Simulation summary

GGA-PBEsol run on Rh (No. 225), fluorine atoms randomly occupying rhodium lattice sites, concentration of 5.8 per 100 host sites (remark: many defects may have changed form on relaxing) finished: typical F–F nearest-neighbor distance = 2.55 angstrom, typical nearest-neighbor distance from F to Rh = 2.21 angstrom, typical Rh–Rh nearest-neighbor distance = 2.63 angstrom